Calculated properties

α-aluminum(III) oxide (R-3c), defect pair of a N substitutional on O and a vacant Al site, charge state -3, C1 symmetry / PBEsol at r2SCAN's lattice / average N–Al bond length over 3 bonds to the defect N 1.846 Å